First-principles data

crystal; case; functional; remark; adsorbate binding energy Eb (more negative = stronger binding) [eV]
2-dimethylaminoethanol adsorbed on α-cristobalite SiO2(101) with 4.9 single silanols per nm²; coverage 0.61 × 10¹⁴ cm⁻², molecular state; rev-vdW-DF2//r²SCAN+rVV10; the same calculation in r2SCAN+rVV10 missed its lab check; -1.15